Calculated properties

r²SCAN+rVV10 run on cubic elpasolite Cs2KYF6 finished: magnetic moment = 0.00 Bohr magnetons per atom
DFT-r2SCAN run on RuVTe (No. 216) finished: magnetic moment = 0.33 Bohr magnetons per atom
DFT-PBE run on NaGd2F7 (No. 12) finished: magnetic moment = 0.00 Bohr magnetons per atom
r²SCANh run on Tl2PbGeSe4 (I-42m) finished: magnetic moment = 0.00 Bohr magnetons per atom
DFT-r2SCAN run on BaSc2F8 (No. 65) finished: magnetic moment = 0.00 Bohr magnetons per atom
DFT-PBE run on thiogallate-type Hg2SnSe4 finished: magnetic moment = 0.00 Bohr magnetons per atom
r²SCAN+rVV10 run on Na2Ba2OTe2 (I4/mmm) finished: magnetic moment = 0.00 Bohr magnetons per atom
r²SCAN+rVV10 run on ZrSnF6 (No. 225) finished: magnetic moment = 0.00 Bohr magnetons per atom
DFT-r2SCAN run on Co2CrAl (Fm-3m) finished: magnetic moment = 0.75 Bohr magnetons per atom; vs lab value: saturation moment per atom = 0.388 μB
DFT-r2SCAN run on Pd3Zn4 (No. 139) finished: magnetic moment = 0.00 Bohr magnetons per atom
DFT-r2SCAN run on Ba4Bi3 (No. 220) finished: magnetic moment = 0.00 Bohr magnetons per atom
HSEsol run on RbTl4F5 (No. 139) finished: magnetic moment = 0.00 Bohr magnetons per atom
r²SCAN+U+rVV10 run on LiV2Cl5 (No. 20) finished: magnetic moment = 0.00 Bohr magnetons per atom
DFT-PBE run on Cr3C2N (No. 166) finished: magnetic moment = 0.00 Bohr magnetons per atom
DFT-HSE06 run on lithium strontium germanate (No. 31) finished: magnetic moment = 0.00 Bohr magnetons per atom
DFT-PBE run on Mn4Si3S (No. 146) finished: magnetic moment = 0.25 Bohr magnetons per atom
r²SCAN+rVV10 run on TiTaC2 (R-3m) finished: magnetic moment = 0.00 Bohr magnetons per atom
DFT-PBE run on Cs2Mn3S4 (Ibam) finished: magnetic moment = 0.00 Bohr magnetons per atom
r²SCAN+D4 run on hypochlorous acid (No. 82) finished: magnetic moment = 0.00 Bohr magnetons per atom
r²SCAN+rVV10 run on RbLa2AgSe4 (No. 166) finished: magnetic moment = 0.00 Bohr magnetons per atom
r²SCAN+D4 run on As3PTeS4 (No. 11) finished: magnetic moment = 0.00 Bohr magnetons per atom
r²SCAN+U run on manganese hexafluorozirconate (No. 84) finished: magnetic moment = 0.00 Bohr magnetons per atom
DFT-r2SCAN run on Tm3In (No. 221) (remark: 4f moments left out) finished: magnetic moment = 0.36 Bohr magnetons per atom
r²SCAN+rVV10 run on CsGaCrF6 (No. 76) finished: magnetic moment = 0.44 Bohr magnetons per atom